Simulation summary

With r2SCAN, we obtain for the W interstitial in zinc-blende GeSi a distance from the W atom to its nearest neighbour, Si (charge 0) of 2.41 Å.